DFT (r2SCAN) run on hexagonal Zr5AlSn3 (No. 193) finished: ΔH_f = -0.66 eV per atom